Calculated properties

According to HSE, HfO2:Be (Pca2₁, 3.12% cation-site substitution, 1.56% of O sites vacant for charge balance) (cell and ions relaxed to zero stress, single Hf31BeO63 SQS cell) (remark: not checked against measurements) has a lattice constant a of 5.247 Å, a lattice constant b of 5.050 Å and a lattice constant c of 5.053 Å.